Computed values

| compound | symmetry | case | functional | result |
|---|---|---|---|---|
| Co7Si16Sb | #225 | (111) surface, no spin | r2SCAN | surface energy per unit area 1.12 J/m^2 |
| Tl2Zr5C3 | #166 | (01-18) surface | r2SCAN | vacuum work function 3.22 eV |